First-principles data

formula, symmetry, system, functional, remark, isotropic hyperfine coupling constant of ¹⁷⁷Hf [MHz], ¹⁷⁷Hf dipolar HFC A_dip (A∥ = A_iso + 2A_dip) [MHz]
monoclinic hafnia, No. 14, "Os-for-Hf substitution, charge +1, spin 3/2, about C1 symmetry, nucleus: Hf with 7 O at 2.04 to 2.21 Å, 3.19 Å from the atom with the most spin", HSE06, hardly checked against measurements for such a metal; the isotropic part lacks core polarization, 10.4, 0.70